[r²SCAN] Sm2BeGa2O7 (space group P-421m), (301) surface: specific surface energy = 1.4 J/m^2
[r2SCAN+rVV10] Ta7S12 (space group Pnnm): D_calc = 7.78 g/cm^3, decomposition energy (negative if stable) = 11 meV per atom, atomization energy per atom = 6.27 eV per atom, total DOS at the Fermi energy = 0.33 per eV per atom
[r2SCAN+rVV10] Hf3Fe2Si3 (space group Cmcm): G = 103 GPa, E = 255 GPa
[r2SCAN+rVV10] BiScO3 (space group C2/c): elongation of the crystal's equilibrium form = 1.15, flatness of the equilibrium crystal habit = 1.06, relative area of the most exposed facet family in the Wulff construction = 56 %, mean surface energy of the equilibrium morphology = 1.093 J/m^2, 5 nm particle formation energy = -2.487 eV per atom, ECS sphericity = 0.89
[r²SCAN] Ca3Ga2Si2 (space group Immm), (001) slab: specific surface energy = 0.6 J/m^2
[r²SCAN] PtIn (space group P6_3/mmc): G = 33 GPa, E = 92 GPa
[r²SCAN] Sc4C3 (space group I-43d), interstitial Zn atom: ΔV on adding one Zn atom = 24.4 Å^3, change in total magnetic moment of the cell on adding one Zn atom = 1.98 μ_B
[r²SCAN] Pd72PtSi23 (space group P1): magnetic moment = 0.0 Bohr magnetons per atom
[r2SCAN+rVV10] CdAsO2Cl (space group P2_1/m): elongation of the crystal's equilibrium form = 1.22, flatness of the equilibrium crystal habit = 1.306, relative area of the most exposed facet family in the Wulff construction = 24 %, mean surface energy of the equilibrium morphology = 0.45 J/m^2, 5 nm particle formation energy = -1.297 eV per atom, ECS sphericity = 0.90
[r2SCAN+rVV10] ScGa (space group Cmcm) (remark: the magnetic order is undecided): maximum local moment m_max = 0.10 μ_B, volume magnetization μ_0M = 0.06 T, modulus of the electron spin polarization P(E_F) = 23 %, energy by which FM order is favored over the best competing order = 2 meV per magnetic atom
[r2SCAN+rVV10] HgZn2S3 (space group Fdd2): cell volume per atom = 21 Å³/atom
[r2SCAN+U] Ba2Ti5O9 (space group Pmm2): maximum local moment m_max = 0.68 μ_B, volume magnetization μ_0M = 0.00 T, energy by which FM order is favored over the best competing order = -50 meV per magnetic atom
[r2SCAN+U] Rb16MnFe15F48 (space group Fmmm): D_calc = 4.50 g/cm^3, decomposition energy (negative if stable) = 0 meV per atom
[r²SCAN] Lu3P2S (space group P-3m1): ΔH_f = -2.0 eV per atom
[the study of doping limits (r2SCAN, against HSE06's band edges)] Tb2PdO4 (space group Cmce): n-type dopability limit below the conduction-band minimum (CBM) = -0.27 eV, VBM-referenced Fermi energy at the hole-doping limit = 0.40 eV
[r²SCAN] famatinite InGa3As4, (110) slab: specific surface energy = 0.7 J/m^2